Calculated properties

| formula | symmetry | case | method | remark | result |
|---|---|---|---|---|---|
| AgCs₃ | #63 | - | DFT-r2SCAN | - | E_f 0.0 eV atom⁻¹ |
| Ge₂TeSe | #160 | - | r²SCANh | - | computed electronic band gap 0.8 eV |
| Nb₂Ti (111) surface | #69 | - | r²SCAN+rVV10 | - | specific surface energy 2.5 J m-2 |
| ScSe2 | C2/m | - | r²SCAN0 | - | computed direct gap Eg^dir 2.61 eV; crystal density 4.61 g/cm^3; ΔE vs. competing phases 54 meV/atom |
| Li3Ag5Si4P8 | P1 | - | DFT-r2SCAN | - | V/N 18 Å3/atom |
| OsW2Te4 | C2/m | - | r²SCAN+rVV10 | - | crystal density 11.57 g/cm^3; ΔE vs. competing phases 414 meV/atom; cohesive energy (E_coh) 4.77 eV atom⁻¹; electronic density of states at the Fermi level N(EF) 0.36 per eV per atom |
| Ba2AgO4 | I4/mmm | spin-orbit: if heavy | linear response in r²SCAN | - | total EPC strength 0.24 |
| Ge₄S₅ | #63 | - | r²SCAN+D4 | - | crystal density 3.35 g/cm^3; ΔE vs. competing phases 32 meV/atom |
| BiAsO₄ | #141 | - | DFT-HSE06 | - | computed electronic band gap 4.9 eV |
| Ga₂Mg₂Sb₂TeSe | #6 | - | r²SCAN+rVV10 | - | total magnetic moment per atom 0.0 μB/atom |
| TiZr₂S₃Br₃ | #59 | - | r²SCAN+rVV10 | - | V/N 23 Å3/atom |
| Co₁₀FeB₃ | #225 | - | DFT-r2SCAN | - | largest local moment 3.12 μ_B; spontaneous magnetization 1.47 T; absolute value of the spin polarization at EF 68 %; E(lowest non-FM order) − E(FM) 96 meV per magnetic atom |
| 3R-ScCuO₂ | - | temperature: 300, mass of: Sc, mass: 175.0 | Boltzmann equation in the hybrid HSE06, with Sc's mass set to 175 | - | coherence fraction κC/κL at 300 K (HSE06 phonon BTE, one element's mass changed) 0.32 %; Γ_4ph/Γ_total of heat-carrying modes (300 K, BTE, HSE06, modified mass for one element) 9.8 %; Λ50% of κL accumulation (300 K, BTE, HSE06, one element's mass changed) 207.7 nm; a-axis lattice thermal conductivity at 300 K (BTE, HSE06, atomic mass of one element modified) 21.87 W/m-K; lattice thermal conductivity along the b axis at 300 K from the Boltzmann transport equation in HSE06 with the atomic mass of one element changed 21.87 W/m-K; κ_lat,c (300 K, BTE, HSE06, mass substitution on one element) 37.33 W/m-K |
| CsTlAg2Mn6Te8 | Pmc21 | temperature: 300 | r²SCAN+rVV10 | - | 4-phonon to total scattering rate ratio for heat-carrying modes (phonon BTE, r2SCAN, 300 K) 27.6 %; phonon MFP at 50% of cumulative κL at 300 K from the Boltzmann transport equation with r2SCAN 7.7 nm |
| rocksalt SrTe | - | - | AMSET without the carriers' screening of phonons (r²SCAN's bands fitted to HSE06's, with spin-orbit coupling) | - | ratio of POP to total scattering rate for electrons in the pristine crystal at T = 900 K 96 %; thermoelectric power factor (PF) anisotropy ratio, best/worst axis, with electron doping optimised for the best axis (AMSET, T = 900 K) 1.0; AMSET power factor at 900 K and optimal electron doping along the most favourable axis 13.3 μW/(cm K²); electrical conductivity at an electron concentration of 10¹⁹ cm⁻³ and 900 K (AMSET) 19 S/cm; μe (n = 10¹⁹ cm⁻³, 900 K, AMSET) 12 cm²/(V s) |
| VCrON (100) surface | #25 | - | DFT-r2SCAN | - | workfunction 3.2 eV |
| HgP₂ (011) surface | #33 | - | DFT-r2SCAN | may be polar | specific surface energy 0.5 J m-2 |
| GeSiS₄ | #82 | - | r²SCAN+rVV10 | - | crystal density 2.81 g/cm^3; ΔE vs. competing phases -1 meV/atom; cohesive energy (E_coh) 4.11 eV atom⁻¹ |
| Be₂Ni₂Si (11-20) surface | #156 | non-spin-polarized | DFT-r2SCAN | - | specific surface energy 2.1 J m-2 |
| SrHfV2WO11 | Cc | - | DFT-r2SCAN | - | total magnetic moment per atom 0.0 μB/atom |
| Pd₂Cr | #71 | j: 0.2, double counting: fixed, bands: r2scan, kelvin: 600 | r²SCAN+DMFT at 600 K with J = 0.2 eV and a fixed double counting | with mostly assumed scattering | electronic thermal conductivity κe in the paramagnetic state at 600 K from DMFT 35.1 W/m-K |
| VO | #194 | temperature: 300, grain: 20 | DFT-r2SCAN | without scattering by spins | maximum directional lattice thermal conductivity at 300 K from the Boltzmann transport equation with r2SCAN 62.89 W/m-K; κL (avg., isotopically pure, 300 K, r2SCAN-BTE) 61.84 W/m-K; lattice thermal conductivity along the a axis at 300 K from the Boltzmann transport equation with r2SCAN 61.26 W/m-K; κph(300 K) parallel to b from the Peierls–Boltzmann equation at the r²SCAN level 61.26 W/m-K; r2SCAN BTE lattice thermal conductivity along c at 300 K 62.89 W/m-K |
| TlIn3S3 | Pnnm | - | DFT-HSE06 | - | computed electronic band gap 1.4 eV |
| SnHgAg₂Te₄ | #82 | - | Boltzmann transport at a constant relaxation time (r²SCAN's bands fitted to HSE06's, with spin-orbit coupling) | - | n-type PF_max (300 K, τ = 10 fs) 0.7 μW/(cm K²); maximum n-type power factor along the best axis at 300 K (τ = 10 fs) 0.7 μW/(cm K²); p-type PF_max (300 K, τ = 10 fs) 4.7 μW/(cm K²); doping-optimized p-type power factor along the most favorable axis at 300 K for a 10 fs scattering time 4.7 μW/(cm K²); transport effective mass of electrons for n = 10²⁰ cm⁻³ at 300 K 0.26 m0; Seebeck coefficient at 300 K and an electron concentration of 10²⁰ cm⁻³ in the constant relaxation time approximation -51 μV K⁻¹ |